CdSe:Cl (wurtzite, P6₃mc) with Cl replacing 1.39% of the Se atoms (2.4×10²⁰ cm⁻³) (periodic array of neutral dopants, at the undoped r2SCAN+rVV10 lattice, no spin-orbit coupling) was studied in LAK on r²SCAN geometries (remark: the same calculation in HSE06 missed its lab check), where its rise of the absorption edge (undoped host with as many electrons in rigid bands) equals 0.829 eV, its optical effective mass (undoped host with as many electrons in rigid bands) equals 0.269 m_e and its unscreened plasma energy (undoped host with as many electrons in rigid bands) equals 1.12 eV.
an O vacancy near the interface of HfO2 on GaAs(110) (3.2 Å into the amorphous HfO2 from interface 1, the upper (110) face of GaAs against HfO2, at a site bonded to 4 Hf) was studied in TASK (remark: one site in one model; a lower structure may be missing; the same calculation in HSE06 missed its lab check), where its transition level above valence band of GaAs (+2/+1) equals 0.48 eV.